| crystal | symmetry | system | theory | remark | result |
|---|---|---|---|---|---|
| Sr2InIrO6 double perovskite | - | (011) facet, terminated by 2 In, with O beneath, from the bulk band edges | r2SCAN meta-GGA | - | electron affinity 4.59 eV |
| wurtsalt ZnZrN2 | P3m1, no. 156 | nitrogen vacancy, crystallographic site 1c: x/a = 2/3, y/b = 1/3, z/c = 0.19 | HSE06 hybrid DFT | further charges may be stable | transition level above valence band (0/-1) 2.76 eV; transition level below conduction band (0/-1) 0.45 eV; transition level above valence band (-1/-3) 3.01 eV; transition level below conduction band (-1/-3) 0.20 eV |